Calculated properties

Task: estimate the RPBE ΔSCF on r2SCAN+rVV10 geometries result for a surface Rh atom (bonded to H and 9 Rh; level with the adsorbate-free surface's top heavy atom; one of 2 alike) beside reacted BuSH (split into C4H9S (on Rh) and H (on Rh)) on adsorbate-free Rh(111) (coverage 1.01 per nm²) (remark: its lab check passed, but had no case like this; other products may be lower).
Answer: Rh 3d5/2 core-level binding energy (CLBE, Fermi-level reference, aligned to one measured peak) 306.80 eV and XPS chemical shift of Rh 3d5/2 from the substrate component -0.42 eV